First-principles data

When a sheet of Sn2ZrSe6 is calculated with DFT-PBEsol, the formation energy is -0.61 eV per atom.
We ran DFT-PBE on orthorhombic HfSi2C2Sn (space group Imm2, #44) and found that its volume is 15.2 Å³ per atom.
We ran DFT-PBE on rhombohedral LiAlTe2 (lithium aluminum ditelluride) (space group R3m, #160) (remark: without LO-TO splitting) and found that its highest zone-center phonon is 385 cm⁻¹.
When B3 aluminium antimonide is calculated with DFT-PBE (remark: doubtful), the mean electronic relative permittivity is 11.95 and the long-wavelength refractive index (mean over directions) is 3.457. Experiment gives it an electronic permittivity of 10.24 (300 K) and a refractive index of 3.5 (at the band-gap photon energy).
We ran DFT-PBE on orthorhombic perovskite lanthanum orthochromite (opposite spins on successive (110) layers) and found that its density is 6.662 g/cm³ and its mean distance to the nearest neighbour is 2.076 Å. Experiment gives LaCrO3 (perovskite, Pnma) a density of 6.74 g/cm³.
When orthorhombic Zr3MoN4 (space group Cmmm, #65) is calculated with DFT-PBEsol, the lattice constant a is 6.296 Å, the lattice constant b is 8.973 Å, the lattice constant c is 3.193 Å, the density is 7.837 g/cm³, the mean distance to the nearest neighbour is 2.236 Å and the shortest distance from N to its first shell of neighbours is 2.225 Å.
When rhombohedral ordered ScIn0.5Ga0.5O3 (space group R3, #146) (ordering with R3 symmetry, 62% of pairs unlike) is calculated with PW91 (remark: doubtful: it includes the strain energy of another functional's geometry), the energy relative to the R3 order with 100% unlike pairs is -0.981 meV/atom.
When trigonal WReS3Te (space group P3m1, #156) is calculated with DFT (LDA) (remark: doubtful: it includes the strain energy of another functional's geometry), the formation energy is -0.45 eV per atom.
When orthorhombic AgCuHgI4 (space group P222, #16) (+2% biaxial strain parallel to (001)) is calculated with DFT-PBE, the volume is 38.2 Å³ per atom.
When trigonal Cr5Te8 (space group P-3m1, #164) (-2% biaxial strain parallel to (0001)) is calculated with PET-OMat-S (machine-learned potential), the volume is 24.9 Å³ per atom.
We ran revPBE+SOC on tetragonal Li2AlPTe (space group P4/mmm, #123) (in the Li2GaPTe lattice) and found that its density of states within about 0.2 eV of the Fermi level is 0.216 states/eV per atom.
We ran SCAN on hexagonal ordered Mg0.75Zn0.25Se (space group P-6m2, #187) and found that its theoretical band gap is 1.21 eV.
When rutile magnesium difluoride (space group P4_2/mnm, #136) is calculated with GW (G0W0 from PBE), the theoretical band gap is 11.38 eV. In experiments on it, the optical gap is 11.8 eV (single crystal, approximate one-photon absorption edge).
We ran rSCAN on triclinic Pd3PtSe4S4 (space group P-1, #2) (-1.5% biaxial strain parallel to (001)) and found that its theoretical smallest direct gap is 0.950 eV.
We ran LAK on monoclinic Ir2PtNiGe4 (space group Pm, #6) and found that its density of states within about 0.2 eV of the Fermi level is 0.165 states/eV per atom.
When a 2D sheet of MnPTe3 (both in-plane lattice constants changed by -3%) is calculated with DFT (LDA), the density of states within about 0.2 eV of the Fermi level is 0.824 states/eV per atom, the spin polarisation near the Fermi level is -55.05 %, the largest spin moment on one atom is 1.597 μB and the mean in-plane stress, positive in tension is -2.762 N/m.